r²SCAN gives LiMg2NpO6 (space group R3) an energy difference between the first and second conduction bands of 0.84 eV, a m$_h$* of 2.7 m_e, a hole DOS effective mass of 10 m_e, a hole effective density of states (Nv) at 300 K of 8.4e+20 cm⁻³ and a VB1–VB2 splitting of 0.15 eV.
r2SCAN+rVV10 predicts that β-uranyl hydroxide has an energy difference between the first and second conduction bands of 0.00 eV, a m$_h$* of 5.9 m_e, an in-plane hole mass of 4.8 m_e, a hole DOS effective mass of 12 m_e, a hole effective density of states (Nv) at 300 K of 1e+21 cm⁻³ and a VB1–VB2 splitting of 0.00 eV.
r²SCAN predicts that cubic Ba2 O6 Sr1 U1 (space group Fm$\bar{3}$m, cubic) has an energy difference between the first and second conduction bands of 0.79 eV, a m$_h$* of 1.7 m_e, a hole DOS effective mass of 14 m_e, a hole effective density of states (Nv) at 300 K of 1.4e+21 cm⁻³ and a VB1–VB2 splitting of 0.00 eV.
r²SCAN gives trigonal Ce1 Cs1 F6 Na1 (space group P$\bar{3}$1c, trigonal) an energy difference between the first and second conduction bands of 0.00 eV, a m$_h$* of 21 m_e, a hole DOS effective mass of 16 m_e, a hole effective density of states (Nv) at 300 K of 1.6e+21 cm⁻³ and a VB1–VB2 splitting of 0.00 eV.